Computed values

## Al3In2As3P2 in R3m, rhombohedral, +1% biaxial strain in the (0001) plane, other dimensions held
AM05 results
calculated minimum direct energy gap: 1.148 eV

## 1T-hafnium(IV) sulfide in P-3m1, trigonal, at 1 GPa
rVV10 results
calculated minimum direct energy gap: 1.778 eV

## Na3SbSe4 (sodium tetraselenoantimonate) in I-42m, tetragonal
DFT-PBEsol results
calculated minimum direct energy gap: 1.625 eV

## Ag2GeTe2Se in Cmc21
HSEsol results
calculated minimum direct energy gap: 0.744 eV
reciprocal of the direction-averaged inverse hole effective mass: 0.618 mₑ

## CsK2BiF6 in R3
HISS+SOC results
calculated minimum direct energy gap: 6.328 eV

## LaInTe2 in R3m, -2% uniaxial strain along [11-20]
DFT-PBEsol results
calculated minimum direct energy gap: 1.077 eV

## 4H-stannic sulfide in P63mc, hexagonal, -1.2% uniaxial strain along [11-20]
r²SCAN+D3(BJ) results
calculated minimum direct energy gap: 1.887 eV
experiment: unstrained SnS2 (CdI2 type (C6), P-3m1): smallest direct gap 2.88 eV (direct transition, optical absorption)

## Mg2GeO4 in Fd-3m
ωB97X results
calculated minimum direct energy gap: 10.43 eV
experiment: Mg2GeO4 (spinel, Fd-3m): optical gap 5.1 eV (film, spectroscopic ellipsometry)